First-principles data

With r2SCAN with independent particles and HSE06's gap, we obtain for Nd3NS3 (space group Pnma) a polarization anisotropy of the absorption onset of 0.25 eV, an electronic contribution to the relative permittivity at the independent-particle level of 6.62, a photovoltaic efficiency limit for an absorber thickness of 500 nm of 9.6 % and an abs. coeff. (589 nm) of 0.00 per μm.
Calculations on Sn5W8O22 (space group P63/m) with DFT-HSE06 yield a net magnetic moment μ of 0.00 μB per atom.
With AMSET without the carriers' screening of phonons (r2SCAN's bands fitted to HSE06's, with spin-orbit coupling), we obtain for cadmium zinc selenide (Cd2ZnSe3) (space group Imm2) an electron mobility at room temperature (AMSET) of 418 cm2/V·s, a maximum n-type power factor at room temperature (AMSET) of 2.7 μW/(cm K²), a Seebeck coefficient calculated with AMSET at room temperature and an electron concentration of 10¹⁹ cm⁻³ of -83 μV K⁻¹, a peak n-type ZT at room temperature with an assumed lattice thermal conductivity of 0.08, an AMSET-calculated n-type mobility at room temperature along the axis with the second-highest mobility of 420 cm2/V·s and a polar optical phonon scattering rate of electrons in the pure crystal at room temperature of 32.5 per ps.
With DFT-HSE06, we obtain for calcium copper fluoride (CaCuF4) (space group I4/mcm) (remark: with a line 98% as strong at 451 cm⁻¹) a wavenumber of the most intense infrared band calculated with HSE06 of 310 cm^-1.
Calculations on a (111) slab of hafnium zirconium germanide (Hf2ZrGe2) (space group P4/mbm) with DFT-r2SCAN yield a surface energy of 1.93 J/m2.
With r2SCAN+rVV10, we obtain for lithium zirconium selenide (LiZrSe2) (space group P-3m1) an ω_p (E ∥ a) of 4.83 eV, a b-axis plasma frequency of 4.83 eV, an ω_p,c of 1.80 eV and an intraband plasma frequency maximised over crystal directions of 4.83 eV.
Calculations on bismuth molybdenum oxide (Bi14MoO24) (space group P1) with r2SCANh yield a formation energy of -1.35 eV/atom.
Calculations on Hf3GeO8 (space group I-42m) with r2SCAN, harmonic yield a lowest Γ-point optical phonon frequency (r2SCAN, negative if imaginary) of 89 cm^-1, a maximum Γ-point phonon frequency ω_max (r²SCAN, no non-analytic term correction) of 772 cm^-1, a r2SCAN frequency of the softest cell-doubling mode (imaginary shown as negative) of 27 cm^-1, a wavenumber of the largest imaginary mode at the r²SCAN level (written as negative, 0 if absent) of 0 cm^-1, a max. phonon freq. (r2SCAN) of 805 cm^-1 and a phonon DOS centroid (r2SCAN) of 387 cm^-1.
With DFT-r2SCAN, we obtain for Cu2MnSiS4 (space group I-4) a net magnetic moment μ of 0.00 μB per atom.
With Meep, on r2SCAN, we obtain for alpha-WB a wire grid polarizer contrast ratio at 365 nm of 27.9 dB and a WGP transmission T (λ = 365 nm) of 66 %.
With r2SCAN+rVV10, we obtain for barium bismuth oxide (Ba7Bi3O2) (space group I4/mmm) a formation energy of -1.73 eV/atom.
Calculations on rutile GeO2 with r2SCAN+rVV10 yield a shear modulus of elasticity of 150 GPa and an elastic modulus (E) of 376 GPa. Experiment gives GeO2 (P42/mnm) a shear modulus of 150.8 GPa (rutile structure, 298 K, isotropic average) and a Young's modulus of 378 GPa (tetragonal).
With DFT-r2SCAN, we obtain for intermetallic Hf2Ga3 (space group I4/mmm) a net transport spin polarization along the majority-spin direction of 0.00 %, a smallest principal value of the plasma frequency tensor of 2.97 eV, an intraband plasma frequency maximised over crystal directions of 6.08 eV, a ρλ of 10.7 10⁻¹⁶ Ω m², a ρ × λ (best axis) of 8.4 10⁻¹⁶ Ω m² and a highest ρλ among the transport axes of 22.7 10⁻¹⁶ Ω m².
With DFT-r2SCAN, we obtain for a (20-1) slab of hafnium titanium carbide (Hf2TiC2) (space group C2/m) a surface energy of 1.99 J/m2.
Calculations on InAl2F9 (space group P-3c1) with DFT-r2SCAN yield a ρ_calc of 3.98 g/cc, an energy above the lowest-energy combination of other phases of 11 meV per atom and a cohesion energy of 4.96 eV/atom.
With DFT-r2SCAN, we obtain for samarium gallium sulfide (Sm3GaS6) (space group Cmc21) a bulk elastic modulus of 67 GPa.